With DFT (r2SCAN), we obtain for Cr substituting for Al at the Σ3 (111)[1-10] symmetric tilt grain boundary in CsCl-type RhAl (most stable site, one solute atom per 0.61 nm²) a shortest Cr-Rh distance from the solute of 2.60 Å, a shortest Cr-Al distance from the solute of 2.81 Å, a μ_Hirshfeld(Cr solute) of 3.16 Bohr magnetons and a Cr solute Voronoi volume of 13.6 Å^3.